First-principles data

Zr solute at the Σ5(210)[001] STGB in bcc Mo, 1 solute atom per 0.89 nm² | DFT-PBEsol (remark: the same calculation in r2SCAN missed its lab check) | segregation energy at the preferred site with respect to the substitutional position in bulk Mo (negative = exothermic) -0.66 eV